Simulation summary

With r2SCAN+rVV10, we obtain for MgZnSi2O6 (space group R-3) a calculated band gap of 4.56 eV.

Calculations on Sb(OH)2Br (space group Fmm2) with HSE06 yield a calculated band gap of 3.34 eV.

Calculations on BaLaAu2Sb2 (space group P-6m2) with PBEsol yield a calculated band gap of 0.00 eV.

Calculations on CsRbGeF4 (space group Pnma) with HSE06 yield a calculated band gap of 4.12 eV.